- indium gallium zinc oxide in Cmcm, no. 63: the study of doping limits (r2SCAN, against HSE06's band edges) E_CBM − E_pin for n-type doping -0.74 eV
- CuTaO3 in C2/m, no. 12: the study of doping limits (r2SCAN, against HSE06's band edges) E_CBM − E_pin for n-type doping 1.50 eV, p-type Fermi level limit above E_v 0.78 eV